Crystal	Space group	Method	Real relative permittivity (n² − k²) at 633 nm	Dielectric loss factor ε″ at 633 nm wavelength
Sc4Ni2Ru	No. 166	r2SCAN	0.16	9.3
Ba2CuZn6Ga	R-3m	r2SCAN	-6.6	20
Pd12SnBi3	No. 123	r2SCAN	-8.1	36
Ca2Pd3Sb2	No. 12	r2SCAN	-0.45	13
Sc4Ni2Ga5	No. 10	r2SCAN	-4.0	15
Ca2Au3Ga4Al	No. 115	r2SCAN	-3.9	13
Ti3Mn	No. 71	r2SCAN	9.6	28
Ni4GaGe3	No. 26	r2SCAN	-1.3	17
GdYO2	R-3m	r2SCAN	-2.0	7.3
La2Pt9Al16	No. 71	r2SCAN	-0.86	16
AgZr4S8	No. 216	r2SCAN	9.7	1.8
LiRuGa2	No. 225	r2SCAN	-7.8	18
Ca2Ga2Ge	C2/m	r2SCAN	6.9	23
Y2NiRhB2N2	No. 115	r2SCAN	0.25	7.5
YFe2C2	No. 70	r2SCAN	3.7	21
Ti3TaSn2	No. 65	r2SCAN	-0.46	23
TbMn2Si2	No. 139	r2SCAN	2.5	18
Mg15Sn	P-6m2	r2SCAN	-32	13
Hf3Co2Ir	P4/mmm	r2SCAN	6.8	14
CaMgAu2Zn2	No. 164	r2SCAN	-12	12
MoFeNi6	No. 123	r2SCAN	-10	43
Ta4GeSi	P4/mcc	r2SCAN	7.0	21
CoAuSb2	No. 164	r2SCAN	-2.2	21
Mg2RhIn5	Cmcm	r2SCAN	-22	29